## FeSnF4 in C2/c
r2SCAN+U results
average electron effective mass: 0.90 mₑ

## K(UO2)2(C2O4)2(OH)·2H2O in P2_1/m
r2SCAN+U results
per-atom electron population of the occupied K(3p) states: 6.0
centroid of the occupied K 3p PDOS (E_VBM = 0): -10.75 eV
per-atom electron population of the occupied U(6d) states: 1.7
centroid of the occupied U 6d PDOS (E_VBM = 0): -3.42 eV
per-atom electron population of the occupied U(5f) states: 2.6
centroid of the occupied U 5f PDOS (E_VBM = 0): -1.76 eV

## Na4RuN3 in Cc
DFT (r2SCAN) results
enthalpy of formation: -0.14 eV per atom

## FrNiP in P-1
hybrid DFT (HSE06) results
calculated E_gap: 0.00 eV

## SrYbSi4N7 in P6_3mc
r2SCAN shifted to the HSE06 gap results
RI (long-wavelength limit): 1.98
electronic dielectric constant: 3.94
n(589 nm): 2.01
optical anisotropy Δn in the long-wavelength limit: 0.009
optical birefringence at 589 nm: 0.012
νd: 45

## SrSn4Se5 in Immm
r2SCAN+rVV10 shifted to the HSE06 gap results
refractive index for 589 nm light polarised parallel to the a-axis: 4.69
refractive index nb at 589 nm: 4.92
refractive index at 589 nm for light polarized along c: 5.30

## CaEr2S4 in Pnma
DFT (r2SCAN) results
electron effective mass me* along the b direction: 0.27 mₑ
me* along a: 0.57 mₑ
electron effective mass me* along the c direction: 1.2 mₑ

## Sc6SnS4 in Cmcm
DFT (r2SCAN) results
Bader partial charge averaged over Sc sites: 1.45 e
Bader partial charge averaged over Sn sites: -1.99 e
Bader partial charge averaged over S sites: -1.68 e

## LaMgPt2 in R-3m
DFT (r2SCAN) results
second-order elastic constant C11: 150 GPa
second-order elastic constant C12: 65.2 GPa
second-order elastic constant C13: 75.9 GPa
second-order elastic constant C33: 116 GPa
second-order elastic constant C44: 37.7 GPa
second-order elastic constant C14: -0.9 GPa

## CsY2Ag3S5 in Cmcm
DFT (r2SCAN) results
convex hull distance ΔE_hull: 0.0 meV/atom
cohesive energy (E_coh): 4.35 eV per atom
mass density: 5.04 g/cm^3

## CoTi4Te8 in C2/m
r2SCAN+rVV10 results
ρλ figure of merit along the worst transport axis: 72.2 ×10⁻¹⁶ Ω m²
current spin polarisation P: -2 %

## AgTe2Se in I4mm
r2SCAN+rVV10 results
mean atoms-in-molecules (AIM) basin volume for Ag: 20.3 Å3
mean atoms-in-molecules (AIM) basin volume for Te: 28.8 Å3
mean atoms-in-molecules (AIM) basin volume for Se: 24.8 Å3

## Ba3Au4P2 in C2/m
r2SCAN+rVV10 results
Bader partial charge averaged over Ba sites: 1.37 e
Bader partial charge averaged over Au sites: -0.64 e
Bader partial charge averaged over P sites: -0.78 e

## Sc2Ir3PtSi4 in P-4m2
DFT (r2SCAN) results
density of states at the Fermi energy: 0.32 per eV per atom

## SrPt5Ge3 in Cmcm
DFT (r2SCAN) results
Bader partial charge averaged over Sr sites: 1.50 e
Bader partial charge averaged over Pt sites: -0.63 e
Bader partial charge averaged over Ge sites: 0.55 e

## Ca3LaAs3 in P213
r2SCAN+rVV10 results
calculated lowest direct bandgap: 1.41 eV